DFT results

RbK₂TeF [P4/mmm] | DFT-HSE06 | calculated minimum direct band gap 3.065 eV